1. monoclinic Rb₄PaNp₃O₁₂ (#12): DFT-r2SCAN sizes of spin moments (with spin-orbit coupling, Np) 1.66 μB, net spin moment (with spin-orbit coupling) 1.88 μB per formula unit
2. tetragonal Cs₂RbMnCl₆ (#139): r2SCAN+U+rVV10 calculated least direct gap 0.57 eV
3. trigonal ScZrPd₂Zn₂ (#164): DFT-r2SCAN field gradient Vzz (Sc) 1.05 ×10²¹ V/m², field gradient's asymmetry (Sc) 0.00, quadrupole coupling size (Sc) 5.58 MHz, highest NQR line (Sc) 1.20 MHz, field gradient Vzz (Zr) 3.53 ×10²¹ V/m², field gradient's asymmetry (Zr) 0.00
4. Hf4CoNi3 (Pmm2): DFT-r2SCAN density 12.4 g/cm³
5. tetragonal Y₂MgRh₃Ge₄ (#115): DFT-r2SCAN absorption of a small sphere in water (400 to 700 nm) 23 μm²/μm³, absorption of a small sphere in water (700 to 1350 nm) 6.7 μm²/μm³
6. monoclinic Cr(NH₃)₂F₃ (#12): r2SCAN+U+rVV10 mean spins with what they induce (Cr) 3 μB
7. TaS3 (C2/m): r2SCAN+rVV10 permittivity at 633 nm (ε1) 10, permittivity at 633 nm (ε2) 2.4
8. monoclinic Fe₄Rh₂Pd₂Pt (#12): DFT-r2SCAN magnetic moment 1.73 μB per atom
9. rhombohedral BaZnF₆ (#166): r2SCAN shifted to the HSE06 gap refractive index at long wavelengths 2.10, electronic permittivity 4.40, refractive index at 589 nm 2.89, birefringence at long wavelengths 0.103, birefringence at 589 nm 0.335, onset of direct absorption at 1 per μm 2.00 eV
10. orthorhombic TbPdGa (#62): DFT-r2SCAN field gradient Vzz (Pd) 11.5 ×10²¹ V/m², field gradient's asymmetry (Pd) 0.25, quadrupole coupling size (Pd) 184 MHz, highest NQR line (Pd) 54.5 MHz, field gradient Vzz (Ga) 6.72 ×10²¹ V/m², field gradient's asymmetry (Ga) 0.15
11. RhPdCuGa (F-43m): DFT-r2SCAN interband ε2 (0.5 eV) 13, interband ε2 (0.75 eV) 22, interband ε2 (1 eV) 27, interband ε2 (1.25 eV) 26, interband ε2 (1.5 eV) 26, interband ε2 (2 eV) 19
12. triclinic K₂FeCr₂O₈·2H₂O (#2): r2SCAN+U electron density of states mass 6.4 m_e, effective density of conduction states at 300 K 4e+20 per cm³, distance to the next conduction band of its spin 0.03 eV, distance to the conduction bottom of the other spin 0.03 eV, hole density of states mass 19 m_e, effective density of valence states at 300 K 2.1e+21 per cm³